Calculated properties

| Crystal | Space group | System | Functional | Electron affinity [eV] |
|---|---|---|---|---|
| zirconium orthosilicate (ZrSiO4) | I4_1/amd | (1 1 0) slab, 7.0 Å film | PBE | 3.6 |